Computed values

an adatom of Na on free-standing monolayer 2H-MoSe2 by dielectric-dependent range-separated hybrid r2SCAN => preferred charge state when the Fermi level lies at the middle of the band gap 1 e, highest thermodynamically stable charge state 1 e, most negative stable charge state 0.00 e